Task: estimate the r2SCAN result for a Zn atom (bonded to 4 O at 1.93 to 2.03 Å) in InGaZnO4 with an amorphous structure (pristine structure from quench run 5) (remark: such values missed their lab check; a learned potential made the glass).
Answer: C_Q(⁶⁷Zn) -20.7 MHz and electric field gradient asymmetry parameter 0.82

Q: What does r²SCAN+rVV10 give for Hf(NEtMe)4 adsorbed on amorphous HfO2 with 6.7 OH per nm² (non-dissociative adsorption, θ = 0.42 nm⁻²) (remark: partly dissociated, with a bond stretched by over 18%; one small patch, and a learned potential made the glass; at best metastable, as a reacted form is lower in r2SCAN+rVV10)?
A: The energy cost of deforming the surface to its adsorbed geometry is 1.39 eV, the E_def(adsorbate) is 2.63 eV, the interaction energy of adsorbate and substrate frozen in their adsorbed geometries is -5.97 eV and the Ec^nl contribution to E_ads is -1.12 eV.